Crystal	Method	Length of the C-F bond to the dissociating ligand before dissociation [Å]	Total WMBO to the leaving ligand	Inverse compliance constant of the breaking bond [N/m]	Σq_Bader over the atoms of the leaving ligand, reactant state [e]	Electronic dissociation energy with fragments kept at their geometries in the reactant [kJ mol⁻¹]
gas-phase reaction CH2F2 → CH2F + F	PBE0-D3(BJ)	1.352	0.90	547	-0.66	518